Calculated properties

Task: estimate the r²SCAN result for Ruddlesden-Popper Cr2Sr3O7.
Answer: enthalpy of formation -2.8 eV per atom

Q: What does r²SCAN+U give for NbTi2O5 [Pca21, no. 29]?
A: The density ρ is 5.07 g/cc.

Q: What does r²SCAN+rVV10 give for Al2GeSb2 [Pmm2, no. 25]?
A: The atomic volume is 28 Å³/atom.

Task: estimate the r²SCAN with spin-orbit coupling in second variation result for Fe3Ge [Immm].
Answer: r2SCAN m_orb at the site with the largest local moment 0.054 μB

Task: estimate the r²SCAN result for Th3SiPON [R3m, no. 160].
Answer: atomic volume 22 Å³/atom

Task: estimate the r²SCAN result for Y3O4 [Fd-3m, no. 227].
Answer: maximum atomic magnetic moment μ_max 0.03 μB, magnetization 0.04 T and magnitude of the spin polarisation P at the Fermi energy 14 %

Task: estimate the r²SCAN result for In2Pt5Ba [Pnma, no. 62].
Answer: calculated band gap 0.0 eV

Task: estimate the r²SCAN result for the (11-21) surface of Ti2Cu3Al [P63/mmc].
Answer: surface energy per unit area 2.1 J m⁻²

Q: What does r²SCAN+rVV10 give for CdAu2GeTe4 [I-4]?
A: The magnetic moment is 0.0 μB per atom.

Task: estimate the r²SCAN+U result for VCuO2 [C2/m, no. 12].
Answer: enthalpy of formation -1.8 eV per atom

Task: estimate the r²SCAN result for the (021) face of Mn2O5P [C2/c, no. 15].
Answer: surface energy per unit area 0.9 J m⁻²

Task: estimate the GGA-PBEsol result for Ni2FeGe3 [Pnma, no. 62].
Answer: shear elastic modulus 66 GPa and modulus of elasticity 174 GPa

Task: estimate the r²SCAN result for Mn5Nb2Ti3 [C2/m, no. 12].
Answer: atomic volume 15 Å³/atom

Q: What does r²SCAN+rVV10 give for Sb2S [R-3m]?
A: The calculated band gap is 0.0 eV.

Q: What does r²SCAN give for SrZrB2O6 [P-31c, no. 163]?
A: The magnetic moment is 0.0 μB per atom.

Task: estimate the r²SCAN result for the (001) face of SnK3Te3 [C2/m, no. 12].
Answer: surface energy per unit area 0.2 J m⁻²